First-principles data

Within r²SCAN, Pd10Au2SeS (#139) ([001] axis strained uniaxially by +2%) is found to have a mean transverse strain ε_trans of -0.727 %. Within r²SCAN, Cu2AgIn4 (#166) is found to have a compression modulus of 71 GPa. Within r²SCAN, Ga8N2AsP3Sb2 (#5) is found to have a strong optical absorption onset E_onset at 10 μm⁻¹ of 2.073 eV, a reflectance (589 nm) of 39.78 %, a refractive index n (λ = 589 nm) of 4.345, a k (589 nm) of 0.542, a refractive index n (λ = 193 nm) of 1.687 and a k (193 nm) of 2.628. Within HSE06, BaIrGeO6 (#149) (+2% equibiaxial strain in (0001)) is found to have a maximum local spin moment of 1.576 μB. C12H18Cd2Cl4N6Se2 (P-1) was studied in r2SCAN+D4, where its calculated VBM–CBM gap equals 2.91 eV. Within LDA, Ga4Al3As7 (#1) is found to have a directionally averaged hole effective mass (harmonic mean) of 0.149 mₑ and a ΔE relative to the C2 ordered structure (62% unlike pairs) of -0.247 meV/atom. Sr2Pb2Mg2P2BiSb (#8) (using the Sr2Ca2Mg2P2BiSb cell parameters) was studied in BLYP (remark: doubtful), where its CBM effective mass equals 0.43 mₑ. Within MS1, Mg3CdO4 (R-3m) (remark: doubtful: it includes the strain energy of another functional's geometry) is found to have a ΔHf of -2.35 eV atom⁻¹. ZnIn5 (#65) was studied in HSE06, where its density of electronic states g(E) within roughly 0.2 eV on either side of the Fermi level equals 0.416 states/eV per atom. Within PBEsol, Y6ScInN8 (P2/m) is found to have a median optical transition energy of 3.849 eV. MgPb3S4 (#166) was studied in vdW-DF2, where its calculated lowest direct band-gap energy E_dir equals 0.954 eV. Within r2SCAN+rVV10, CsCaBiBr6 (#162) (remark: doubtful: it includes the strain energy of another functional's geometry) is found to have an energy relative to the P312 ordering of 66.74 meV/atom. Al2BAs3 (#44) (shear strain of +2.25% between the [001] and [100] directions) was studied in PBEsol, where its average distance from each atom to its closest neighbor equals 2.209 angstrom, its distance from arsenic to the closest atom in its first coordination shell equals 2.082 angstrom and its longest As bond length in the first coordination shell equals 2.464 angstrom. Within HSE06, Eu2MgZnAl6 (C222) (+3% biaxial strain in the (100) plane, other dimensions held) is found to have a magnetic moment per atom of 1.41 μ_B/atom. ordered Zr0.25Ti0.75Se2 (#166) was studied in TASK (remark: doubtful: the gap is so narrow that the bands may be crossed or inverted), where its calculated lowest direct band-gap energy E_dir equals 0.046 eV. Within PBEsol, PbGe6S2Se5 (#12) is found to have a ΔHf of -0.28 eV atom⁻¹. Within r²SCAN, Sr4TiRuO8 (#65) is found to have a magnetic moment per atom of 0.14 μ_B/atom. gamma-titanium aluminide (#123) ([001] axis strained uniaxially by +0.5%) was studied in PBEsol, where its density of electronic states g(E) within roughly 0.2 eV on either side of the Fermi level equals 0.916 states/eV per atom, its Fermi-surface average of vF equals 3.669 10⁵ m/s, its strain energy equals 0.185 meV/atom and its uniaxial stress (+ tensile, − compressive) equals 0.608 GPa. Within PET-MAD-S 1.6 (machine-learned potential), germanium diselenide (GeSe2) (#164) (remark: doubtful: it includes the strain energy of another functional's geometry) is found to have a total-energy difference E − E_P41212 of 99.66 meV/atom. La4AsTe3 (#65) was studied in r²SCAN, where its density of electronic states g(E) within roughly 0.2 eV on either side of the Fermi level equals 0.504 states/eV per atom. Within r²SCAN, Y4InGaN2 (#187) (remark: without LO-TO splitting) is found to have a highest optical phonon frequency at Γ of 384 cm^-1. Ag2ZrCl6 (R-3) was studied in HSE06+D3(BJ), where its calculated VBM–CBM gap equals 4.08 eV. Within SCAN+rVV10, YTaN2 (#156) (P3m1-type order, 38% pairs of dissimilar atoms) (remark: doubtful: it includes the strain energy of another functional's geometry) is found to have an energy relative to the P63/mmc ordering of 119.9 meV/atom. Within r²SCAN, PbZrSn2O7 (#11) is found to have an average volume per atom of 14.4 Å^3/atom. Within r²SCAN, AuRhGeS4 (#74) is found to have a CBM effective mass of 0.35 mₑ. TaNiCo2 (#123) was studied in EAM (force field), where its average volume per atom equals 12.2 Å^3/atom. Within rev-vdW-DF2, W4VB6 (Cmmm) (remark: doubtful: it includes the strain energy of another functional's geometry) is found to have a ΔHf of -0.46 eV atom⁻¹. Ti3IrPd2Ge2Si (#38) was studied in SevenNet-l3i5 (machine-learned potential), where its average volume per atom equals 15.5 Å^3/atom. Within r²SCAN, Sb2GaP2As (#107) is found to have a density of electronic states g(E) within roughly 0.2 eV on either side of the Fermi level of 0.238 states/eV per atom. Pd5Pt (#189) (using the Pd5Ni cell parameters) was studied in HSEsol, where its density of electronic states g(E) within roughly 0.2 eV on either side of the Fermi level equals 1.346 states/eV per atom. NbSn4S8Se2 (#156) (shear strain of +1.5% between the [11-20] and [0001] directions) was studied in LDA, where its density of electronic states g(E) within roughly 0.4 eV on either side of the Fermi level equals 0.177 states/eV per atom. Within PBEsol, Pb2ScBiO6 (#148) ([0001] axis strained uniaxially by +1.5%) is found to have a CBM effective mass of 0.54 mₑ.